HISS predicts that H_i near the interface of Si0.5Ge0.5 pseudomorphically grown on Si(001) (8.1 Å into Si0.5Ge0.5 from interface 1, bonded to 1 Ge + 1 Si at charge +1 and to 1 Si at charge -1) (remark: one site in one model; a metastable level in HSE06; the same calculation in HSE06 missed its lab check) has a trap energy ET − EV for the +1/0 transition, with respect to the Si0.5Ge0.5 valence band of 0.86 eV and a trap energy ET − EV for the 0/-1 transition, with respect to the Si0.5Ge0.5 valence band of 0.11 eV.